Simulation summary

gas-phase reaction Si(CH3)3(OCH(CH2N(CH3)2)(CH3)) → CH3N(CH3)CH2CHCH2 + Si(CH3)3(OH) | RPBE//PBE0-D3(BJ) (remark: not checked against measurements) | ΔHr(T = 298 K): 11.6 kJ mol⁻¹
clean rhodium (111) surface, reaction C5H5* → C5H4* + H* (ligand's decomposition on a metal; following CpH → C5H5* + H), surface cell area 0.99 nm² | transition-state theory on rev-vdW-DF2//r2SCAN+rVV10 (remark: its electronic state is in doubt; r2SCAN+rVV10's magnetism here may be an artefact) | log₁₀ of the first-order rate constant for barrier crossing at 100 °C, in s⁻¹: -0.1 | log₁₀ of the first-order rate constant for barrier crossing at 200 °C, in s⁻¹: 2.7 | log₁₀ of the first-order rate constant for barrier crossing at 300 °C, in s⁻¹: 4.6 | log₁₀ of the first-order rate constant for barrier crossing at 400 °C, in s⁻¹: 5.9
gaseous Cu(PH3), name: (phosphine)copper | ωB97M-V//ωB97X-D3(BJ) | Cu 4s weight in the hole orbital created by vertical ionization: 78 % | P 3s weight in the hole orbital created by vertical ionization: 7 % | P 3p weight in the hole orbital created by vertical ionization: 6 % | ionized-orbital character not attributable to occupied free-atom shells (vertical ionization): 8 % | RMS radius of the orbital vacated by vertical ionization: 2.0 Å
clean CoSi2(111) surface with Si–Co–Si trilayer termination, surface Si atom (bonded to 3 Co and 2 Si, and to O of the adsorbate; level with the adsorbate-free surface's top heavy atom) beside intact adsorbed CO2, coverage 0.91 × 10¹⁴ cm⁻² | r2SCAN+rVV10 | minimum Si–Co bond length: 2.23 Å | Si-Co bond length (max): 2.33 Å | minimum Si–Si bond length: 2.60 Å | maximum bond distance r_max(Si–Si): 2.62 Å | interatomic distance of the Si-O bond (substrate to adsorbate): 1.80 Å
InGaZnO4 in a low-density amorphous state at 4.75 g/cm³, O atom (bonded to 1 In, 1 Ga and 1 Zn; 3.38 Å from the defect) at interstitial H (charge -1; as a hydroxyl; nearest metals Ga at 2.3 Å, Zn at 2.4 Å, In at 2.6 Å, Zn at 2.9 Å and In at 3.0 Å) | DFT-r2SCAN (remark: such values missed their lab check; a learned potential made the glass; metals trap two of the electrons, and in HSE06 such forms are almost never as stable as charge +1) | ¹⁷O quadrupolar coupling constant C_Q: 5.78 MHz | electric field gradient asymmetry parameter: 0.37
orthorhombic Sb2Se3 (space group Pnma), Ga on the Sb site, 4c site, 5 selenium neighbours, average distance 2.84 Å, chemical potentials fixed at the pure-element values | r2SCAN+rVV10 with HSE06 band edges (remark: not checked against measurements) | defect formation energy E^f for a mid-gap Fermi level: -0.29 eV | most stable charge state with the Fermi level at midgap: 0.00 e
Hf(NMe2)4 adsorbed on amorphous Si2N2O with 1.7 NH2, 3.4 OH and 3.4 NH per nm², undissociated, 0.85 molecules/nm² | r2SCAN+rVV10 (remark: not checked against measurements; one small patch, and a learned potential made the glass; the surface is metastable, as it has a lower form) | adsorption energy E_ads (negative = exothermic): -1.38 eV
gaseous TaCl5(AsH3), name: (arsine)pentachlorotantalum | B2GP-PLYP-D3(BJ)//ωB97X-D3(BJ) (remark: not checked against measurements) | ionization energy without geometry relaxation: 10.31 eV | vertical electron affinity (VEA): 1.98 eV | AEA: 2.30 eV | anion vertical detachment energy: 2.61 eV
SiCl3CH3* → CH3* + SiCl3* on Si-terminated IrSi(011) (lattice parameters b < a < c) | optB88-vdW//rev-vdW-DF2 (remark: the same calculation in rev-vdW-DF2 missed its lab check; only an estimate, as no saddle converged) | activation barrier relative to the adsorbed reactant: 1.32 eV | saddle-point energy with respect to the gaseous reactant: 0.74 eV
NbP (space group I41md), free-standing 0.78 nm diameter [110] nanowire, 14 atoms per repeat, as Nb7P7 | DFT-r2SCAN (remark: this method missed its lab check on elements' work functions; magnetic here, unlike the bulk, perhaps spuriously) | WF: 4.00 eV
F-terminated Si(111) (one F per surface Si atom), etch step (*Si)SiF3 + HCl(g) → *SiH + SiClF3(g) (HCl breaking the last Si-Si back bond; once the site has reacted with 2 F2), 1.15 nm² supercell | r2SCAN+rVV10 (remark: this method missed its lab check on barriers; a lower path may exist; an adsorbed atom starts beneath the surface; other bonds change too) | intrinsic activation barrier (referenced to the adsorbed reactants): 1.57 eV | saddle-point energy relative to the separated-reactant asymptote: 1.45 eV | overall Ea (max. rise from any state to a later one, incl. desorption): 1.57 eV
reaction SiCl* → Cl* + Si* on Ru/Si-terminated CsCl-type RuSi(110) | harmonic transition-state theory on rev-vdW-DF2 (remark: this method missed its lab check on barriers) | decadic logarithm of the forward rate coefficient in s⁻¹ at 200 °C: 3.9 | decadic logarithm of the forward rate coefficient in s⁻¹ at 300 °C: 5.4 | decadic logarithm of the forward rate coefficient in s⁻¹ at 400 °C: 6.5 | log10 of the reverse rate coefficient in s⁻¹ per surface site at 300 °C, for unit coverages of the reacting species: 11.2